Simulation summary

PBE0@PBE gives a (10-10)-oriented Al1 In1 O3 surface [P6<sub>3</sub>/mmc] (11.3 Å thick) an electron affinity of 3.53 eV. rev-vdW-DF2 gives a sheet of 2H-MoTe2 [P63/mmc] (3 layers) a mean distance to the nearest neighbour of 2.730 Å, a height between the outermost atoms of 17.70 Å and a mean spacing of the layers of 7.035 Å.